Q: What does ωB97M-V//PBE0-D3(BJ) give for the gas-phase reaction Lu(OEt)3 → Lu(OH)(OEt)2 + C2H4 (remark: not checked against measurements)?
A: The Gibbs free energy of reaction at 298 K and 1 bar is 11 kJ mol⁻¹.